MgZnF4 (Cmmm) was studied in PBEsol+D3(BJ), where its volume per atom equals 11.1 Å³ per atom. tetragonal S4 Sn1 Zr1 (I-4) was studied in MACE-MPA-0 (machine-learned potential) (remark: doubtful: it relaxed to a cell whose proportions differ from the given one's by over 8%), where its C$_{44}$ equals 2.22 GPa. orthorhombic Hf2 O8 V1 Zr1 (Cmmm) (ε$_{biax}$ = -2.4% in the (001) plane) was studied in vdW-DF, where its magnetic moment equals 0.08 μB per atom. HfSeTe (P-3m1) was studied in RPBE, where its density of states N(E) averaged over approximately E$_{F}$ ± 0.2 eV equals 0.259 states/eV per atom. trigonal C6 Si5 Zr1 (P3m1) was studied in SevenNet-0 (machine-learned potential) (remark: without LO-TO splitting), where its ω$_{max}$(Γ) equals 854 cm⁻¹. Within DFT (PBE), tetragonal Ni1 Pt1 Si2 (P4mm) is found to have a density of states N(E) averaged over approximately E$_{F}$ ± 0.2 eV of 0.253 states/eV per atom and an average Fermi velocity of 5.544 10⁵ m/s. Within DFT (PBE), Ta3Mo3N4 (P4mm) is found to have a density of states N(E) averaged over approximately E$_{F}$ ± 0.2 eV of 0.316 states/eV per atom. Within DFT (PBEsol), trigonal N2 Nb1 Ta1 (P-3m1) (remark: without LO-TO splitting) is found to have an ω$_{max}$(Γ) of 565 cm⁻¹. Within RPBE, RuCu2Al (F-43m) is found to have a density of states N(E) averaged over approximately E$_{F}$ ± 0.2 eV of 0.399 states/eV per atom and an average Fermi velocity of 4.835 10⁵ m/s. rhombohedral Bi1 K1 O2 (R-3m) was studied in PBE+D4, where its E$_{form}$ equals -1.36 eV/atom. Within DFT-LDA, trigonal Cd2 Se2 Sn1 Te1 (P3m1) (P = 4.5 GPa) is found to have a density of states N(E) averaged over approximately E$_{F}$ ± 0.2 eV of 0.139 states/eV per atom. Within PBE+U, monoclinic F2 Li1 O1 V1 (C2/c) is found to have a largest on-site spin moment of 1.900 μB.